DFT results

1. a-InGaZnO$_{4}$ model prepared by cooling at 3 K/ps, 24 Ga atoms, sample 1, generated by quenching, no defect introduced: HSE06 on r2SCAN geometries (remark: such values missed their lab check; a learned potential made the glass) mean absolute ⁷¹Ga quadrupolar coupling constant C_Q over all sites 17.0 MHz, mean absolute ⁷¹Ga quadrupolar coupling constant C_Q over the 15 sites coordinated by 4 O atoms 19.5 MHz, mean absolute ⁷¹Ga quadrupolar coupling constant C_Q over the 9 sites coordinated by 5 O atoms 12.9 MHz